Computed values

single Pt adatom on clean GaN(10-10) by transition-state theory on HSE06//r²SCAN+rVV10 with r²SCAN+rVV10's prefactor (remark: the same calculation in r2SCAN+rVV10 missed its lab check on barriers) → Γ_hop per path in the second easiest direction at 25 °C 8.6e-17 s⁻¹, Γ_hop per path in the second easiest direction at 100 °C 4.4e-11 s⁻¹, Γ_hop per path in the second easiest direction at 250 °C 0.00015 s⁻¹, Γ_hop per path in the second easiest direction at 400 °C 0.60 s⁻¹
single C adatom on clean AlN(10-10) by transition-state theory on rev-vdW-DF2 with r²SCAN+rVV10's prefactor (remark: the same calculation in r2SCAN+rVV10 missed its lab check on barriers; the program warned about an electronic state) → Γ_hop per path in the second easiest direction at 25 °C 4.9e-29 s⁻¹, Γ_hop per path in the second easiest direction at 100 °C 9.9e-21 s⁻¹, Γ_hop per path in the second easiest direction at 250 °C 3.1e-11 s⁻¹, Γ_hop per path in the second easiest direction at 400 °C 5.7e-06 s⁻¹
single Rh adatom on clean InAs(110) by transition-state theory on HSE06//r²SCAN+rVV10 with r²SCAN+rVV10's prefactor (remark: the same calculation in r2SCAN+rVV10 missed its lab check on barriers; the adatom is metastable, as it's lower once it enters or rearranges the surface; it lies within the top layers, so is no ordinary adatom) → Γ_hop per path in the second easiest direction at 25 °C 7e-09 s⁻¹, Γ_hop per path in the second easiest direction at 100 °C 8.7e-05 s⁻¹, Γ_hop per path in the second easiest direction at 250 °C 4.0 s⁻¹, Γ_hop per path in the second easiest direction at 400 °C 1500 s⁻¹
a single Au adatom on Si(100)-(2×1), with one H on each dimer atom by transition-state theory on PBEsol (remark: the same calculation in r2SCAN+rVV10 missed its lab check on barriers; it has partly or wholly broken a bond of the surface; the prefactor is assumed, and may be tenfold off) → Γ_hop per path in the second easiest direction at 25 °C 0.042 s⁻¹, Γ_hop per path in the second easiest direction at 100 °C 37 s⁻¹, Γ_hop per path in the second easiest direction at 250 °C 92000 s⁻¹, Γ_hop per path in the second easiest direction at 400 °C 7.5e+06 s⁻¹
individual ruthenium atom adsorbed on the (110) surface of copper under an equibiaxial compressive strain of 3% by transition-state theory on RPBE with r²SCAN+rVV10's prefactor (remark: not checked against measurements; the adatom is metastable, as it's lower once it enters or rearranges the surface) → Γ_hop per path in the second easiest direction at 25 °C 5.8e-18 s⁻¹, Γ_hop per path in the second easiest direction at 100 °C 6.1e-12 s⁻¹, Γ_hop per path in the second easiest direction at 250 °C 4.4e-05 s⁻¹, Γ_hop per path in the second easiest direction at 400 °C 0.28 s⁻¹
single Ru adatom on clean GaAs(110) by transition-state theory on PBEsol with r²SCAN+rVV10's prefactor (remark: the same calculation in r2SCAN+rVV10 missed its lab check on barriers; it lies within the top layers, so is no ordinary adatom; functionals disagree on its spin) → Γ_hop per path in the second easiest direction at 25 °C 1.8e-29 s⁻¹, Γ_hop per path in the second easiest direction at 100 °C 3.3e-21 s⁻¹, Γ_hop per path in the second easiest direction at 250 °C 8.6e-12 s⁻¹, Γ_hop per path in the second easiest direction at 400 °C 1.4e-06 s⁻¹
a single Pd adatom on W(211) by transition-state theory on r²SCAN+rVV10 with PBEsol's prefactor (remark: this method missed its lab check on barriers; the program warned about an electronic state; the slab's magnetism may be an artefact) → Γ_hop per path in the second easiest direction at 25 °C 2.8e-06 s⁻¹, Γ_hop per path in the second easiest direction at 100 °C 0.010 s⁻¹, Γ_hop per path in the second easiest direction at 250 °C 110 s⁻¹, Γ_hop per path in the second easiest direction at 400 °C 20000 s⁻¹